formula & symmetry & case & theory & remark & result \\
\hline
wurtzite Al0.75Sc0.25N with Mg on 8.33% of the cation sites and Hf on 8.33% of the cation sites & - & stress-free, one quasi-random Al28Sc12Hf4Mg4N48 cell & DFT-PBEsol & the same calculation in r2SCAN+rVV10 missed its lab check & ε∞ (E ⊥ c) 5.49; electronic dielectric constant along [0001] 5.87 \\
amorphous Al2O3 on amorphous SiO2 & - & O atom (bonded to 3 Al at 1.80 to 1.87 Å; 2.7 Å from the defect's centre; 4.6 Å into the amorphous Al2O3 from the interface) at an O vacancy (charge +2; 4.4 Å into the amorphous Al2O3 from the interface) in a stack & r²SCAN ΔSCF on HSE06 geometries & atoms' shifts narrowly missed their lab check; one small model of the interface; includes a wider rearrangement of the stack & ΔBE(O 1s) vs. the interior mean of defect-free amorphous Al$_2$O$_3$ 1.79 eV \\
a-InGaZnO (In:Ga:Zn = 1:3:2) & - & Ga atom (neighbours O at 1.84, 1.85 and 1.88 Å; H at 1.54 Å; nearest metal Ga at 3.02 Å; 1.54 Å from the defect) at interstitial H (charge -1; as H on metal; nearest metals Ga at 1.5 Å, Zn at 2.5 Å, In at 2.5 Å, Ga at 3.0 Å and Zn at 3.4 Å) & LAK on r²SCAN geometries & such values missed their lab check; a learned potential made the glass; usually not the lowest form at this charge & ⁷¹Ga quadrupolar coupling constant C_Q -22.9 MHz; quadrupole asymmetry parameter η 0.54 \\
the gas-phase dissociation Hf(NH3) → Hf + NH3 & - & - & ωB97M-V//ωB97X-D3(BJ) & not checked against measurements; an atom's spin-orbit lowering may be too small & bond cleavage energy at 0 K 0.52 eV \\
Al(EtCp)(CH3)2 adsorbed on Al/Ir-terminated IrAl(110) & - & - & optB88-vdW//rev-vdW-DF2 & the same calculation in rev-vdW-DF2 missed its lab check & adsorbate binding energy (negative = attractive) -2.86 eV; formation energy relative to Al(s), CH$_4$(g) and H$_2$(g) 5.14 eV \\
hydrogen-occupied oxygen vacancy (one H) in a-In-Ga-Zn-O, metal atomic ratio In:Ga:Zn = 5:1:6 & - & mean over sites, Fermi level at the conduction band minimum, against ½O2 and ½H2 & DFT-r2SCAN & a learned potential made the glass; not checked against measurements & E$_{form}$, charge state +1 2.62 eV \\
alpha-quartz SiO$_2$ & P3$_2$21 & Sb on the Si site, net spin 0 μB at charge +1 and 1 μB at charge 0 & DFT-r2SCAN & one vibration describes it poorly; such values missed their lab check & Huang–Rhys factor S for relaxation in charge state +1 from the geometry of charge state 0 74; accepting-mode phonon energy ħΩ for charge state +1, along the +1/0 configuration coordinate 22 meV; Huang–Rhys factor S for relaxation in charge state 0 from the geometry of charge state +1 52; accepting-mode phonon energy ħΩ for charge state 0, along the +1/0 configuration coordinate 27 meV; emission FWHM at 0 K for electron capture in charge state +1 0.49 eV; full width at half maximum of the emission band at 0 K for hole capture at charge 0 0.60 eV \\
HBr on p(2×1)-O/W(110), 0.5 ML O in threefold hollows & - & coverage 0.88 per nm², intact & r²SCAN+rVV10 & at best metastable, as a reacted form is lower in r2SCAN+rVV10 & sum of the net atomic Bader charges over the adsorbate 0.06 e; work function change upon adsorption -0.32 eV \\
Σ5 (210) symmetric tilt grain boundary about the [001] axis in L12 Al$_3$Sc, with Mo substituting for Sc & - & 2.68 solute atoms per nm² & LAK + Landauer transport & the same calculation in r2SCAN missed its lab check on pure metals' clean boundaries; may not be converged & Δγ$_{GB}$ (specific resistance change from the clean GB) 0.7 fΩ m²; AR 2.26 fΩ m²; mean reflection coefficient for electrons 56.5 %; Landauer conductance per unit cross-sectional area 0.2499 ×10¹⁵ S/m² \\
bond scission of adsorbed CH$_2$CH(C)O that gives CHCH(C)O* and H* on rhodium (211) & - & - & RPBE//rev-vdW-DF2 & not checked against measurements & Δ$_r$E for separately adsorbed species 0.36 eV \\
pristine MgO(100) surface & - & ligand transfer O* + NbF5 → O-NbF4* + F*, which hands F to a top Mg atom (originally bonded to 5 O), 1.41 nm² cell & HSE06-D3(BJ)//r²SCAN+rVV10 & not checked against measurements & reactant adsorption energy before reaction (negative means binding) -3.31 eV; energy of reaction, separated reactants to product -0.68 eV \\
the reaction H2* + Cl* → HCl* + H* on Al-terminated θ-CuAl2(001) precovered with 9.6 Cl per nm² & - & 1.46 nm² cell & rev-vdW-DF2 & this method missed its lab check on clean surfaces' barriers; the surface itself rearranges; the layer has a lower arrangement that the search missed; the barrier may be too high, as the path starts above the reactants' lowest state; may include a further rebuilding of the surface & transition-state energy relative to the separately adsorbed products 0.87 eV \\
Si(001)-2×1 surface without adsorbates & - & band of the wag of SiH2 bonded to two Si (mixed with the twist of SiH2 bonded to two Si; one mode per cell) at the reacting site after the step Si2H6(g) → Si2H5* + H* (at the two atoms of one dimer (bare Si and bare Si)), 2.4 nm² cell & rev-vdW-DF2 & not checked against measurements; the product may have lower forms & infrared band strength per cell for out-of-plane polarisation 1.4 km/mol \\
diamond (C) & - & substitutional Al dopant, net spin 2 μB at charge +1 and 1 μB at charge 0 & DD-r²SCAN & such values missed their lab check & vertical photoluminescence energy for electron capture at charge +1 5.18 eV; vertical photoionization energy for electron emission from charge state 0 5.58 eV; vertical absorption energy for exciting a valence band electron to the defect at charge +1 0.40 eV \\
bilayer of α-In2Se3 (fourfold side down) in AbBcA BcCaB stacking & - & sites lettered from the bottom, anions in capitals & optB86b-vdW & not checked against measurements; rough, as the gap is nearly or fully closed; a layer's own planes slip at some shifts, so it may keep its form only by symmetry; sensitive to the choice of valence shells & interlayer separation measured between the facing planes of atoms 2.918 Å \\
gas-phase dissociative electron attachment e⁻ + Al(OiPr) → Al + OiPr⁻ & - & - & r²SCAN-D4//ωB97X-D3(BJ) & not checked against measurements & reaction threshold energy from thermochemistry at 0 K 3.21 eV \\
Ta at the (10-11)[1-210] symmetric tilt grain boundary of hcp Ru & - & one solute atom per 0.66 nm² & RPBE & only its sign in r2SCAN was checked against measurements & Rice-Wang embrittlement energy per solute atom, signed negative for embrittlers and positive for cohesion enhancers, solute not redistributed after cleavage 0.37 eV \\
aqueous Si-Ge scission with H$_3$PO$_4$ as the etching species (SiH$_2$(GeH$_3$)-GeH$_3$ cluster for SiGe) & - & 3 further explicit waters, etchant at 1 mol/L, direct path with no adduct & PBE0-D3(BJ)/SMD//B3LYP-D4 & this method missed its lab check; in ωB97M-V/SMD it lies below a neighboring minimum, so is no barrier from that side & G(TS2) − G(separated reactants) for H transfer at 25 °C 99.0 kJ/mol \\
pristine RuAl(110) & - & surface Ru atom (bonded to 6 Al and 4 Ru, and to I of the adsorbate; 0.1 Å above the adsorbate-free surface's top heavy atom; one of 4 alike) beside intact adsorbed SiI4, coverage 1.00 per nm² & r²SCAN ΔSCF on r²SCAN+rVV10 geometries & its lab check passed, but had no case like this; its calibration, in a metal, may not carry over; at best metastable, as a reacted form is lower & Ru 3d5/2 core-level binding energy relative to E$_F$ (calibrated against one experimental peak) 278.64 eV \\
α-Al$_2$O$_3$ & R-3c & complex of interstitial H and the O self-interstitial, charge +1, C1 symmetry, local vibrational mode: the 4th highest of 4, mainly a stretch of O-O & DFT-r2SCAN & its lab check passed, but had no case like this & harmonic wavenumber shift Δν on substituting ¹⁸O for ¹⁶O at the defect's oxygen site -27.9 1/cm; ν$_{harm}$(¹⁸O) − ν$_{harm}$(¹⁶O) for substitution of one oxygen atom 1.45 Å from the O of the defect -26.3 1/cm \\
a-InGaZnO$_4$ (cooling rate 270 K/ps) & - & Zn atom (bonded to 6 O at 1.98 to 2.42 Å), defect-free, quenched sample 7 & HSE06 on r²SCAN geometries & such values missed their lab check; a learned potential made the glass & ⁶⁷Zn quadrupole coupling C_Q (eQV_zz/h) -22.8 MHz \\
product complex of the gas-phase reaction Hf(CH3O)3Cp + SiF(OH)(OSiH3)2 → Hf(OSiF(OSiH3)2)(CH3O)2Cp + CH3OH & - & singlet; second reactant: a molecular model of a silanol beside a fluoride; surface modeled: silica & r²SCAN-D4//ωB97X-D3(BJ) & not checked against measurements & enthalpy relative to the separated reactants at 298 K -82.1 kJ/mol \\
two-atom system of uncharged H and Pt in free space & - & lowest electronic state found, head-on collision, by centre-of-mass energy & scalar-relativistic MP2 & not checked against measurements & classical turning point at 300 eV 0.3739 Å; classical turning point at 1000 eV 0.225 Å; classical turning point at 3000 eV 0.1313 Å \\
Si0.5Ge0.5(100)-(2×1), with one Cl on each dimer atom & - & etch step (*Ge)(*GeCl)(*Si)SiCl + HCl(g) → (*GeCl)(*Si)SiCl2 + *GeH (HCl breaking the Si-Ge back bond), 1.22 nm² cell & ωB97M-V//r²SCAN+rVV10 & r2SCAN+rVV10 missed its lab check on barriers; one random arrangement of the alloy & activation barrier relative to the adsorbed state 1.80 eV; energy of the transition state relative to the isolated reactants 1.64 eV; E$_a$,rev 1.50 eV; effective activation energy E$_a$,eff (largest uphill climb from any state to a later one) 1.80 eV \\